Calculated properties

We ran PBEsol on wurtzite-type GaN with lithium substituted on 8.33% and phosphorus on 8.33% of the cation sites (0 GPa, one Ga40Li4P4N48 quasirandom supercell, lowest of the unconstrained ferroelectric switching paths found, 48 formula units) (remark: not checked against measurements) and found that its polarization switching barrier is 73.7 meV per formula unit.